Computed values

Ca3MgTe4 in Cmmm, (001) face, sites: 1 / the study of adsorption in the RPA (on RPBE's orbitals and r²SCAN's structures) / E_ads^RPA(H2O): -1.15 eV